Calculations on Ga₄C₃ (R3̄m, No. 166) ((0001) plane strained biaxially by +1.6%) with DFT-HSE06 yield a lowest zone-centre optic mode frequency (negative when imaginary) of 97.02 cm^-1. With DFT-PBEsol, we obtain for beta-MoB2 (R-3m) (at 5 GPa) a lowest zone-centre optic mode frequency (negative when imaginary) of 198.2 cm^-1. With DFT-r2SCAN, we obtain for AgLi₃Cl₄ (R3m, No. 160) (+2% biaxial strain in (0001), no Poisson relaxation) a lowest zone-centre optic mode frequency (negative when imaginary) of 24.25 cm^-1, an average electronic part of the relative permittivity of 2.618, a mean long-wavelength refractive index of 1.618 and a n_e − n_o of -0.003. Calculations on Nb2W3Cr4 (P-3m1) with SevenNet-0 (machine-learned potential) yield a lowest zone-centre optic mode frequency (negative when imaginary) of 69.00 cm^-1. Calculations on Ag₂YLa (P4/mmm, No. 123) with DFT-PBEsol yield a lowest zone-centre optic mode frequency (negative when imaginary) of 70.17 cm^-1. Calculations on ordered Mg₀.₆Zn₀.₄O (C2/m, No. 12) ((010) plane strained biaxially by -1.5%) with DFT-r2SCAN yield a lowest zone-centre optic mode frequency (negative when imaginary) of 144.3 cm^-1. Calculations on LaNiCuSi (P-6m2) with DFT-PBEsol yield a lowest zone-centre optic mode frequency (negative when imaginary) of 58.73 cm^-1, a 300 K lattice-scattering resistivity in the basal plane of 33.56 micro-ohm cm, an electron-phonon interaction constant lambda of 0.734 and an electron mean free path (EMFP) at 300 K of 3.656 nm. With DFT-r2SCAN, we obtain for NbCaSbO₆ (Cm, No. 8) a lowest zone-centre optic mode frequency (negative when imaginary) of 136.9 cm^-1, an average electronic part of the relative permittivity of 3.761 and a mean long-wavelength refractive index of 1.939. Calculations on ZrHfSe₂Te₂ (Cm, No. 8) ((100) plane strained biaxially by -3%) with r²SCAN+D3(BJ) yield a lowest zone-centre optic mode frequency (negative when imaginary) of 59.68 cm^-1. Calculations on TiSn₂S₂Se₄ (P3̄m1, No. 164) with r²SCAN+D3(BJ) yield a lowest zone-centre optic mode frequency (negative when imaginary) of -57.76 cm^-1. Calculations on ZnMnO3 (R-3) with SevenNet-l3i5 (machine-learned potential) yield a lowest zone-centre optic mode frequency (negative when imaginary) of 120.7 cm^-1. With DFT-r2SCAN, we obtain for GaNaTe₂ (I4/mcm, No. 140) a lowest zone-centre optic mode frequency (negative when imaginary) of 55.14 cm^-1. With PET-MAD-S 1.6 (machine-learned potential), we obtain for HgRa₂SeO₆ (Fm3̄m, No. 225) a lowest zone-centre optic mode frequency (negative when imaginary) of 82.00 cm^-1. Calculations on NiCu₂Sr₂O₂Se₂ (I4/mmm, No. 139) with DFT-PBEsol yield a lowest zone-centre optic mode frequency (negative when imaginary) of 72.49 cm^-1. With DFT-r2SCAN, we obtain for VSe (vanadium monoselenide) (P6₃/mmc, No. 194) (remark: not the ground state) a lowest zone-centre optic mode frequency (negative when imaginary) of 149.3 cm^-1. With DFT-PBEsol, we obtain for ordered Ga₀.₂Al₀.₈P (I4̄, No. 82) ((001) plane strained biaxially by +1.6%) a lowest zone-centre optic mode frequency (negative when imaginary) of 131.4 cm^-1, an average lattice thermal conductivity at 300 K of 34.61 W m⁻¹ K⁻¹, a lattice thermal conductivity κ_⊥ (normal to c) at 300 K of 35.42 W m⁻¹ K⁻¹, a κ_L along the c axis at 300 K of 32.99 W m⁻¹ K⁻¹ and an average κ_L at 300 K (isotopically pure) of 35.29 W m⁻¹ K⁻¹. Calculations on Be2SSe (P-4m2) (at 3 GPa) with DFT-HSE06 yield a lowest zone-centre optic mode frequency (negative when imaginary) of 192.5 cm^-1. Calculations on L10 IrV ([110]–[001] shear strain: +3.6%) with MACE-MPA-0 (machine-learned potential) yield a lowest zone-centre optic mode frequency (negative when imaginary) of 102.2 cm^-1. With DFT-PBEsol, we obtain for Be₂BaSb₂ (I4/mmm, No. 139) a lowest zone-centre optic mode frequency (negative when imaginary) of 25.12 cm^-1. Calculations on SnZnCuBa (R3m, No. 160) (lattice parameters set to BaCuZnAl values) with DFT-PBEsol yield a lowest zone-centre optic mode frequency (negative when imaginary) of 59.92 cm^-1. Calculations on H₃SBr (R3m, No. 160) (+3% uniaxial strain parallel to [11̄00]) with r²SCAN+D3(BJ) yield a lowest zone-centre optic mode frequency (negative when imaginary) of 101.4 cm^-1. With DFT-PBEsol, we obtain for In₂Al₂N₂PAs (Pmm2, No. 25) a lowest zone-centre optic mode frequency (negative when imaginary) of 85.14 cm^-1. Calculations on MoLaNAs (P4/nmm, No. 129) with DFT-PBEsol yield a lowest zone-centre optic mode frequency (negative when imaginary) of -101.4 cm^-1. Calculations on MgCaBaTe₃ (Cmcm, No. 63) with DFT-PBEsol yield a lowest zone-centre optic mode frequency (negative when imaginary) of 24.68 cm^-1, an average electronic part of the relative permittivity of 6.883 and a mean long-wavelength refractive index of 2.623. Calculations on Ba2ZrNbO6 (Fm-3m) with DFT-r2SCAN (remark: doubtful: two programs disagree under PBEsol) yield a lowest zone-centre optic mode frequency (negative when imaginary) of 110.2 cm^-1. With DFT-r2SCAN, we obtain for Ni₂Re (Cmcm, No. 63) a lowest zone-centre optic mode frequency (negative when imaginary) of 130.9 cm^-1. With MACE-MPA-0 (machine-learned potential), we obtain for AlCuPt₂ (Pmmm, No. 47) a lowest zone-centre optic mode frequency (negative when imaginary) of 84.04 cm^-1. With PET-OMat-S (machine-learned potential), we obtain for NiPtCo₂ (I4/mmm, No. 139) (-3% biaxial strain in (100), no Poisson relaxation) a lowest zone-centre optic mode frequency (negative when imaginary) of 182.3 cm^-1. With vdW-DF2, we obtain for AlCoPtZr (F4̄3m, No. 216) (remark: not the ground state) a lowest zone-centre optic mode frequency (negative when imaginary) of 119.7 cm^-1. With PET-MAD-S 1.6 (machine-learned potential), we obtain for Bi₂ZnMg₂ (P3m1, No. 156) a lowest zone-centre optic mode frequency (negative when imaginary) of 45.85 cm^-1. With DFT-r2SCAN, we obtain for In₂Al₃AsBi₄ (R3m, No. 160) a lowest zone-centre optic mode frequency (negative when imaginary) of 21.97 cm^-1. With DFT-r2SCAN, we obtain for PdCo₂Mn (P4mm, No. 99) a lowest zone-centre optic mode frequency (negative when imaginary) of 118.8 cm^-1.